| Crystal | Symmetry | Functional | Result |
|---|---|---|---|
| Li3ScIn2O6 | C2/m | r2SCAN | E_form -2.3 eV/atom |
| SrZrO3 | R-3c | r2SCAN | average Bader charge of Sr 1.62 e; average Bader charge of Zr 2.65 e; average Bader charge of O -1.42 e |
| monoclinic ordered Y2GeSe0.5S0.5 | P2/m | r2SCAN | ρ × λ (worst axis) 80.2 ×10⁻¹⁶ Ω m² |
| tetragonal Rb2PdSe16 | P-4b2 | r2SCAN+rVV10 | E_form -0.3 eV/atom |
| orthorhombic La3Bi7 | Cmmm | r2SCAN+rVV10 | Fermi-level DOS projected onto La 5d orbitals (per eV per La atom) 0.42; Fermi-level DOS projected onto La 4f orbitals (per eV per La atom) 0.15; Fermi-level DOS projected onto Bi 6s orbitals (per eV per Bi atom) 0.035; Fermi-level DOS projected onto Bi 6p orbitals (per eV per Bi atom) 0.46 |
| Zr3ZnIn2 | P4/mmm | r2SCAN | E_form -0.4 eV/atom |
| CsNaPuBr6 | P-31c | r2SCAN+rVV10 | local magnetic moment on Pu 4.00 μB; local magnetic moment on Br -0.03 μB |
| cubic LiIrCdH6 | F-43m | r2SCAN shifted to the HSE06 gap | RI (long-wavelength limit) 2.17; clamped-ion dielectric permittivity ε(∞) 4.70; refractive index at 589 nm 2.22; Abbe coefficient 31; threshold energy for direct absorption of 1 per micrometer 5.42 eV; computed onset–gap separation (E_onset − E_gap) 1.00 eV |
| monoclinic Rb2HgAuI6 | C2/m | r2SCAN+rVV10 | Vzz at the Rb nucleus -1.08 ×10²¹ V/m²; Rb quadrupolar asymmetry parameter ηQ 0.25; unsigned quadrupole coupling constant (QCC) of Rb 3.48 MHz; highest NQR transition frequency for Rb 1.76 MHz |
| monoclinic LiTlIn2I4 | P2/m | r2SCAN+rVV10 shifted to the HSE06 gap | b-axis refractive index at 589 nm 2.75; index of refraction at 589 nm along a principal axis tilted 32° from a 2.78; refractive index (589 nm, 51° from c) 2.81 |
| Ca2GaGe3 | Fmmm | r2SCAN | atomic volume 23 Å³/atom |
| orthorhombic Y2(CN2)NI | Cmmm | r2SCAN shifted to the HSE06 gap | threshold energy for direct absorption of 1 per micrometer 3.43 eV; computed onset–gap separation (E_onset − E_gap) 0.67 eV; threshold energy for direct absorption of 10 per micrometer 4.65 eV; direct optical absorption coefficient α at λ = 589 nm 0.00 per μm; ideal solar cell efficiency for a 0.5 μm thick absorber with direct absorption only 1.2 % |